When BiSb<sub>3</sub>Te<sub>6</sub> (R3m) is calculated with rVV10 (remark: without LO-TO splitting), the top optical phonon is 155 cm-1.
When CaIn2Ga2 (P-3m1) is calculated with r2SCAN, the energy of formation is -0.3 eV/atom.